Q: What does PET-OMat-S (machine-learned potential) give for SnCdPb3S5 (space group #160)?
A: The G_VRH is 20.37 GPa, the E_VRH is 54.47 GPa, the C11 is 76.49 GPa, the C12 is 43.91 GPa, the C13 is 44.68 GPa and the C33 is 82.28 GPa.

Task: estimate the GGA-PBEsol result for Sn2Cd2S3Se (space group #8).
Answer: G_VRH 26.93 GPa, E_VRH 70.97 GPa, Poisson's ratio (Voigt–Reuss–Hill average) 0.318, longitudinal wave velocity of the polycrystalline aggregate 4.125 km s⁻¹, v_t (polycrystal) 2.131 km s⁻¹ and Debye temperature Θ_D from the average sound velocity 252.3 K